DFT results

| Compound | Symmetry | System | Theory | Result |
|---|---|---|---|---|
| GaNiGe | P4/nmm, No. 129 | - | MACE-MPA-0 (machine-learned potential) | lowest q = 0 optical phonon frequency ν_opt (minus sign if imaginary) 92.57 1/cm |
| CsRbV2N4 | F-43m | -2% uniaxial strain along [110] | GGA-PBEsol | lowest q = 0 optical phonon frequency ν_opt (minus sign if imaginary) -61.12 1/cm |
| MgCa2PAs | Cmc21, No. 36 | - | PET-OMat-S (machine-learned potential) | lowest q = 0 optical phonon frequency ν_opt (minus sign if imaginary) 91.98 1/cm |
| PtSn2S3Se3 | P3m1, No. 156 | at 2 GPa | r2SCAN+D3(BJ) | lowest q = 0 optical phonon frequency ν_opt (minus sign if imaginary) 27.99 1/cm |
| NiS | R-3m, No. 166 | - | rVV10 | lowest q = 0 optical phonon frequency ν_opt (minus sign if imaginary) 136.8 1/cm |
| SbGa3NAs3 | Pm, No. 6 | - | r²SCAN | lowest q = 0 optical phonon frequency ν_opt (minus sign if imaginary) 50.80 1/cm |
| ZnLa2Ca | P4mm, No. 99 | - | PET-MAD-S 1.6 (machine-learned potential) | lowest q = 0 optical phonon frequency ν_opt (minus sign if imaginary) 57.43 1/cm |
| NiRu2W | I4/mmm, No. 139 | - | GGA-PBEsol | lowest q = 0 optical phonon frequency ν_opt (minus sign if imaginary) 133.7 1/cm |
| InMg2Sr | F-43m, No. 216 | - | PET-OMAD-S (machine-learned potential) | lowest q = 0 optical phonon frequency ν_opt (minus sign if imaginary) 108.3 1/cm |
| GaAl3P2As2 | Amm2, No. 38 | +0.8% strain applied along the [100] axis | GGA-PBEsol | lowest q = 0 optical phonon frequency ν_opt (minus sign if imaginary) 73.04 1/cm |
| rhombohedral S | - | at 0.5 GPa | DFT-LDA | lowest q = 0 optical phonon frequency ν_opt (minus sign if imaginary) 123.0 1/cm |
| CdNaPO4 | I-4, No. 82 | - | GGA-PBEsol | lowest q = 0 optical phonon frequency ν_opt (minus sign if imaginary) 102.2 1/cm; ε∞ (isotropic average) 2.603; long-wavelength refractive index n∞ averaged over polarisation directions 1.613; double refraction (ne − no) 0.005 |
| Lu4Ba3O9 | R3, No. 146 | +2.25% shear deformation between [1-100] and [0001] | GGA-PBEsol | lowest q = 0 optical phonon frequency ν_opt (minus sign if imaginary) 33.25 1/cm; ε∞ (isotropic average) 4.402; long-wavelength refractive index n∞ averaged over polarisation directions 2.098 |
| SnMg4Se2Te3 | R3m, No. 160 | under biaxial strain of +1% in the (0001) plane | r²SCAN | lowest q = 0 optical phonon frequency ν_opt (minus sign if imaginary) 44.92 1/cm |
| PdAl4Si | I41/amd | - | GGA-PBEsol | lowest q = 0 optical phonon frequency ν_opt (minus sign if imaginary) 127.8 1/cm; ρab (phonon-limited, 300 K) 23.09 μΩ-cm; 300 K lattice-scattering resistivity along c 21.84 μΩ-cm; total EPC strength λ 0.337; electron MFP at room temperature 9.190 nm |
| Pb2CaSrO6 | Pmc21, No. 26 | - | r²SCAN | lowest q = 0 optical phonon frequency ν_opt (minus sign if imaginary) 58.09 1/cm |